First-principles data

isolated Au adatom on strained Pt(111) (in-plane εxx = εyy = −1.5%) by RPBE (remark: not checked against measurements) → activation energy for adatom hopping along the easiest direction 0.147 eV
the reaction Ru(CH2CHCH2)2(cod)* → Ru(CH2CHCH2)2* + cod* on Ru(0001) precovered with 7.5 CO per nm², 1.59 nm² cell, cod: 1,5-cyclooctadiene by optB88-vdW//rev-vdW-DF2 (remark: the same calculation in rev-vdW-DF2 missed its lab check on clean surfaces' barriers; only an estimate, as no saddle converged) → reaction barrier measured from the adsorbed reactant 2.54 eV, transition-state energy relative to the gas-phase reactant 0.82 eV
aqueous acid etch step on an oxidized Ta nitride surface (cluster TaO(OH)₂-NHTaO(OH)₂, Ta-N bond hydrolyzed with H₃O⁺), 1 M etchant, +3 explicit H2O, hydrolytic cleavage by ωB97M-V/C-PCM//B3LYP-D4 (remark: this method missed its lab check; the change with temperature is unreliable; the metal has fewer neighbors than in many solids, so may react far more easily than its film; the metal may hold too few waters; ωB97M-V's barriers on metals are below measured ones; forms with a further bridge, which can be much lower, were left out) → log10 of the Eyring rate constant per bond (s⁻¹) at 80 °C and 1 M etchant 3.2, log10 of the Eyring rate constant per bond (s⁻¹) at 160 °C and 1 M etchant 4.9
cubic Sc2O3 (Ia-3), vacancy of O, net spin 0 μB at charge 0 and 1 μB at charge -1 by HISS (remark: such values missed their lab check) → free-to-bound emission linewidth at 0 K (hole capture in charge state -1) 0.55 eV